formula & system & theory & remark & energy of segregation from the same kind of site in bulk MoSi$_2$ to the most stable site (negative if bound) [eV] \\
\hline
substitutional Al on the Mo site at the (112)[1-10] symmetric tilt grain boundary of C11b MoSi$_2$ & 1.22 solute atoms per nm² & DFT-r2SCAN & not checked against measurements & -1.16 \\